## the reaction SiIN(C(CH3)(NCH(CH3)2))(CH(CH3)2)* → iPr-amd* + SiI* on Si-terminated CoSi2(111), iPr-amd: N,N'-diisopropylacetamidinate
harmonic transition-state theory on optB88-vdW//rev-vdW-DF2 results
remark: the same calculation in rev-vdW-DF2 missed its lab check on barriers
log10 of the forward rate constant in s⁻¹ at 200 °C: -0.3
log10 of the forward rate constant in s⁻¹ at 300 °C: 2.0
log10 of the forward rate constant in s⁻¹ at 400 °C: 3.6
log10 of the backward rate constant in site⁻¹ s⁻¹ at 300 °C and unit coverages: 4.5

## amidinate-to-amidine conversion on Cu(111) (iPr-amd* + NH3* → HiPr-amd* + NH2*), HiPr-amd: N,N'-diisopropylacetamidine, iPr-amd: N,N'-diisopropylacetamidinate
harmonic transition-state theory on RPBE//rev-vdW-DF2 results
lg(kf/s⁻¹) at 200 °C, site-normalised, unit coverages: 2.7
lg(kf/s⁻¹) at 300 °C, site-normalised, unit coverages: 4.2
lg(kf/s⁻¹) at 400 °C, site-normalised, unit coverages: 5.3
log10 of the backward rate constant in site⁻¹ s⁻¹ at 300 °C and unit coverages: 6.4

## reaction Ru(PF3)* → Ru* + PF3* on Al-terminated RuAl(100)
harmonic transition-state theory on optB88-vdW//rev-vdW-DF2 results
remark: the same calculation in rev-vdW-DF2 missed its lab check on barriers
log10 of the forward rate constant in s⁻¹ at 200 °C: -2.2
log10 of the forward rate constant in s⁻¹ at 300 °C: 0.6
log10 of the forward rate constant in s⁻¹ at 400 °C: 2.5

## reaction Ru(Me-amd)2(CO)2* → Ru(Me-amd)(CO)2* + Me-amd* on Ru(0001), Me-amd: N,N'-dimethylacetamidinate
harmonic transition-state theory on RPBE//rev-vdW-DF2 results
remark: DFT didn't follow the whole path
log10 of the forward rate constant in s⁻¹ at 200 °C: 12.6
log10 of the forward rate constant in s⁻¹ at 300 °C: 12.8
log10 of the forward rate constant in s⁻¹ at 400 °C: 12.8
log10 of the backward rate constant in site⁻¹ s⁻¹ at 300 °C and unit coverages: 0.9
log10 of the reaction probability per gas-surface collision at 300 °C: -9.5

## elementary step MoO2Cl2* → MoO2Cl* + Cl* on CH3-covered Mo(110) with 3.6 preadsorbed CH3 per nm², periodic surface cell of 1.12 square nanometres
harmonic transition-state theory on optB88-vdW//rev-vdW-DF2 results
remark: the same calculation in rev-vdW-DF2 missed its lab check on clean surfaces' barriers; may be too fast, as any rise to the separated fragments isn't counted
log10 of the forward rate constant in s⁻¹ at 200 °C: 9.3
log10 of the forward rate constant in s⁻¹ at 300 °C: 9.9
log10 of the forward rate constant in s⁻¹ at 400 °C: 10.2
log₁₀ of the reaction probability per gas-surface collision at 300 °C, without blocking by the layer: 0.0

## elementary step CH4* → CH3* + H* on CHC-covered Rh(111) with 4.0 preadsorbed CHC per nm², periodic surface cell of 1.01 square nanometres
harmonic transition-state theory on optB88-vdW//rev-vdW-DF2 results
remark: the same calculation in rev-vdW-DF2 missed its lab check on clean surfaces' barriers; the surface itself rearranges; the layer rearranges into a lower form than its reference
log10 of the forward rate constant in s⁻¹ at 200 °C: 2.1
log10 of the forward rate constant in s⁻¹ at 300 °C: 3.5
log10 of the forward rate constant in s⁻¹ at 400 °C: 4.5
log10 of the backward rate constant in site⁻¹ s⁻¹ at 300 °C and unit coverages: 7.6
log₁₀ of the reaction probability per gas-surface collision at 300 °C, without blocking by the layer: -6.7

## elementary step *MoO → *Mo + *O on the Si-terminated (110) surface of Mo5Si3
harmonic transition-state theory on rev-vdW-DF2 results
remark: this method missed its lab check on barriers; the saddle has no imaginary mode on a rigid slab
log10 of the forward rate constant in s⁻¹ at 200 °C: 4.7
log10 of the forward rate constant in s⁻¹ at 300 °C: 6.0
log10 of the forward rate constant in s⁻¹ at 400 °C: 6.9
log10 of the backward rate constant in site⁻¹ s⁻¹ at 300 °C and unit coverages: 8.5

## Ni(CH3)Cl* + H* -> NiCl* + CH4* on Al/Ni-terminated NiAl (110)
harmonic transition-state theory on r²SCAN+rVV10//rev-vdW-DF2 results
remark: the same calculation in rev-vdW-DF2 missed its lab check on barriers; the saddle is only one stage's, and another may be higher; DFT didn't follow the whole path
lg(kf/s⁻¹) at 200 °C, site-normalised, unit coverages: 7.5
lg(kf/s⁻¹) at 300 °C, site-normalised, unit coverages: 8.4
lg(kf/s⁻¹) at 400 °C, site-normalised, unit coverages: 9.1
log10 of the backward rate constant in site⁻¹ s⁻¹ at 300 °C and unit coverages: 7.2

## *SiF2I2 → *SiFI2 + *F on t-WSi2(112) (tetragonal phase, Si-terminated)
harmonic transition-state theory on rev-vdW-DF2 results
remark: this method missed its lab check on barriers; a lower path, on which other bonds change too, may exist
log10 of the forward rate constant in s⁻¹ at 200 °C: 5.4
log10 of the forward rate constant in s⁻¹ at 300 °C: 6.8
log10 of the forward rate constant in s⁻¹ at 400 °C: 7.7
log10 of the reaction probability per gas-surface collision at 300 °C: -5.8

## reaction Ni(EtCp)2* → Ni(cyclo[C(CHCH3)CHCHCHCH])(EtCp)* + H* on Ni-terminated δ-Ni2Si(100) (axes b < a < c)
harmonic transition-state theory on RPBE//rev-vdW-DF2 results
log10 of the forward rate constant in s⁻¹ at 200 °C: 7.6
log10 of the forward rate constant in s⁻¹ at 300 °C: 8.5
log10 of the forward rate constant in s⁻¹ at 400 °C: 9.1
log10 of the backward rate constant in site⁻¹ s⁻¹ at 300 °C and unit coverages: -2.5
log10 of the reaction probability per gas-surface collision at 300 °C: -8.6

## CH2CH* + O* -> CH2C* + OH* on Ni (111)
harmonic transition-state theory on r²SCAN+rVV10//rev-vdW-DF2 results
remark: the same calculation in rev-vdW-DF2 missed its lab check on barriers
lg(kf/s⁻¹) at 200 °C, site-normalised, unit coverages: 2.9
lg(kf/s⁻¹) at 300 °C, site-normalised, unit coverages: 4.8
lg(kf/s⁻¹) at 400 °C, site-normalised, unit coverages: 6.1
log10 of the backward rate constant in site⁻¹ s⁻¹ at 300 °C and unit coverages: 2.6

## splitting of surface-bound CH2NH2 into surface-bound CH2 and NH2 on the nitrogen-terminated (10-11) face of the epsilon phase of TaN
harmonic transition-state theory on RPBE//rev-vdW-DF2 results
log10 of the forward rate constant in s⁻¹ at 200 °C: 4.3
log10 of the forward rate constant in s⁻¹ at 300 °C: 5.9
log10 of the forward rate constant in s⁻¹ at 400 °C: 7.1
log10 of the backward rate constant in site⁻¹ s⁻¹ at 300 °C and unit coverages: -6.9

## elementary step CH3CH* → CH3C* + H* on the Si-terminated (011) surface of MnP-type RhSi (axes b < a < c)
harmonic transition-state theory on r²SCAN+rVV10//rev-vdW-DF2 results
remark: the same calculation in rev-vdW-DF2 missed its lab check on barriers
log10 of the forward rate constant in s⁻¹ at 200 °C: 0.7
log10 of the forward rate constant in s⁻¹ at 300 °C: 2.9
log10 of the forward rate constant in s⁻¹ at 400 °C: 4.5
log10 of the backward rate constant in site⁻¹ s⁻¹ at 300 °C and unit coverages: 9.6

## the reaction CH2CO* → CH2* + CO* on Ir(111)
harmonic transition-state theory on optB88-vdW//rev-vdW-DF2 results
remark: the same calculation in rev-vdW-DF2 missed its lab check on barriers
log10 of the forward rate constant in s⁻¹ at 200 °C: 9.2
log10 of the forward rate constant in s⁻¹ at 300 °C: 10.1
log10 of the forward rate constant in s⁻¹ at 400 °C: 10.7
log10 of the backward rate constant in site⁻¹ s⁻¹ at 300 °C and unit coverages: 0.9
log10 of the reaction probability per gas-surface collision at 300 °C: 0.0

## the reaction SiCl3N(C(CH3)(NCH3))(CH3)* → Me-amd* + SiCl3* on Co/Si-terminated CoSi(100), Me-amd: N,N'-dimethylacetamidinate
harmonic transition-state theory on r²SCAN+rVV10//rev-vdW-DF2 results
remark: the same calculation in rev-vdW-DF2 missed its lab check on barriers; a lower, chelated state may have been missed; DFT didn't follow the whole path; the slab's lower magnetic state isn't used
log10 of the forward rate constant in s⁻¹ at 200 °C: 9.7
log10 of the forward rate constant in s⁻¹ at 300 °C: 10.1
log10 of the forward rate constant in s⁻¹ at 400 °C: 10.4

## the reaction AlBrI3* → AlI3* + Br* on Al/Sc-terminated Al3Sc(111)
harmonic transition-state theory on RPBE//rev-vdW-DF2 results
remark: a lower path, on which other bonds change too, may exist
log10 of the forward rate constant in s⁻¹ at 200 °C: 4.0
log10 of the forward rate constant in s⁻¹ at 300 °C: 5.6
log10 of the forward rate constant in s⁻¹ at 400 °C: 6.7
log10 of the backward rate constant in site⁻¹ s⁻¹ at 300 °C and unit coverages: -0.9

## bond cleavage in Mo(NH2)F* yielding Mo(NH)F* and H* on the Mo/N-terminated (001) facet of β-phase Mo2N
harmonic transition-state theory on optB88-vdW//rev-vdW-DF2 results
remark: the same calculation in rev-vdW-DF2 missed its lab check on barriers; the program warned about an electronic state
log10 of the forward rate constant in s⁻¹ at 200 °C: 2.6
log10 of the forward rate constant in s⁻¹ at 300 °C: 4.5
log10 of the forward rate constant in s⁻¹ at 400 °C: 5.8
log10 of the backward rate constant in site⁻¹ s⁻¹ at 300 °C and unit coverages: 1.5

## the reaction Ti(CH3)(NH2)Cl3* → Ti(NH2)Cl3* + CH3* on N/Ti-terminated TiN(100)
harmonic transition-state theory on RPBE//rev-vdW-DF2 results
log10 of the forward rate constant in s⁻¹ at 200 °C: -0.1
log10 of the forward rate constant in s⁻¹ at 300 °C: 2.0
log10 of the forward rate constant in s⁻¹ at 400 °C: 3.5
log10 of the backward rate constant in site⁻¹ s⁻¹ at 300 °C and unit coverages: -2.0

## the reaction SiH2Cl2* → SiH2Cl* + Cl* on Si-terminated NbSi2(10-12) precovered with 5.2 I per nm², 1.53 nm² cell
harmonic transition-state theory on rev-vdW-DF2 results
remark: this method missed its lab check on clean surfaces' barriers; the surface itself rearranges
log10 of the forward rate constant in s⁻¹ at 200 °C: -0.2
log10 of the forward rate constant in s⁻¹ at 300 °C: 1.8
log10 of the forward rate constant in s⁻¹ at 400 °C: 3.3
log10 of the backward rate constant in site⁻¹ s⁻¹ at 300 °C and unit coverages: -2.8
log₁₀ of the reaction probability per gas-surface collision at 300 °C, without blocking by the layer: -9.8

## splitting of chemisorbed SiICH2CHCH2 into adsorbed SiCH2CHCH2 and an iodine adatom on Si-terminated NiSi2(111)
harmonic transition-state theory on optB88-vdW//rev-vdW-DF2 results
remark: the same calculation in rev-vdW-DF2 missed its lab check on barriers
log10 of the forward rate constant in s⁻¹ at 200 °C: 10.5
log10 of the forward rate constant in s⁻¹ at 300 °C: 10.8
log10 of the forward rate constant in s⁻¹ at 400 °C: 11.0
log10 of the backward rate constant in site⁻¹ s⁻¹ at 300 °C and unit coverages: 10.4

## the reaction SiF2I2* → SiFI2* + F* on Ni/Si-terminated NiSi(111)
harmonic transition-state theory on r²SCAN+rVV10//rev-vdW-DF2 results
remark: the same calculation in rev-vdW-DF2 missed its lab check on barriers; only an estimate, as no saddle converged
log10 of the forward rate constant in s⁻¹ at 200 °C: 1.2
log10 of the forward rate constant in s⁻¹ at 300 °C: 3.2
log10 of the forward rate constant in s⁻¹ at 400 °C: 4.6
log10 of the backward rate constant in site⁻¹ s⁻¹ at 300 °C and unit coverages: -10.7
log10 of the reaction probability per gas-surface collision at 300 °C: -8.8

## the reaction PF2* → PF* + F* on Si-terminated tetragonal MoSi2(112)
harmonic transition-state theory on optB88-vdW//rev-vdW-DF2 results
remark: the same calculation in rev-vdW-DF2 missed its lab check on barriers
log10 of the forward rate constant in s⁻¹ at 200 °C: 5.0
log10 of the forward rate constant in s⁻¹ at 300 °C: 6.3
log10 of the forward rate constant in s⁻¹ at 400 °C: 7.2
log10 of the backward rate constant in site⁻¹ s⁻¹ at 300 °C and unit coverages: -5.6

## the reaction Ta(cyclo[CCHCHCHCH])(CO)4* → Ta(CO)4* + cyclo[CCHCHCHCH]* on Si-terminated TaSi2(10-12)
harmonic transition-state theory on r²SCAN+rVV10//rev-vdW-DF2 results
remark: the same calculation in rev-vdW-DF2 missed its lab check on barriers; the surface itself rearranges; the barrier may be far too high, as the path may not begin at the reactant's lowest pose
log10 of the forward rate constant in s⁻¹ at 200 °C: 4.7
log10 of the forward rate constant in s⁻¹ at 300 °C: 6.7
log10 of the forward rate constant in s⁻¹ at 400 °C: 8.1
log10 of the backward rate constant in site⁻¹ s⁻¹ at 300 °C and unit coverages: 1.8

## reaction star-C4* → CCC* + C* on Si-terminated C54-TiSi2(111), star-C4: three bare carbon atoms around a fourth
harmonic transition-state theory on optB88-vdW//rev-vdW-DF2 results
remark: the same calculation in rev-vdW-DF2 missed its lab check on barriers; the surface itself rearranges
log10 of the forward rate constant in s⁻¹ at 200 °C: 5.3
log10 of the forward rate constant in s⁻¹ at 300 °C: 6.8
log10 of the forward rate constant in s⁻¹ at 400 °C: 7.8
log10 of the backward rate constant in site⁻¹ s⁻¹ at 300 °C and unit coverages: 4.1